According to GGA-PBE, the (010) surface of HfTiSi4 [Amm2] (7.2 Å film) has an electron work function of 4.53 eV. According to GGA-PBEsol, Pa4S7O [P-43m] has a mass density of 7.762 g/cm^3, an avg. NN distance rNN of 2.679 Å, an a-axis length of 6.292 Å, a mean O–neighbor distance (4 nearest neighbors) of 2.584 Å and a mean S–neighbor distance (4 nearest neighbors) of 2.748 Å. At the LDA level, Ga substituting for Al (site 3 of 4) in Al2AsN [Cm] (1 in 16) shows an electronic density of states near the Fermi level (within about 0.4 eV) of 0.063 states/eV per atom. At the r²SCAN level, the (0 0 1) surface of rammelsbergite (NiAs2) (8.9 Å film) shows an electron work function of 4.96 eV.